With DFT (r2SCAN), we obtain for the Σ37 (610)[001] symmetric tilt grain boundary in fcc Cu a minimum Cu-Cu distance of 2.31 Å.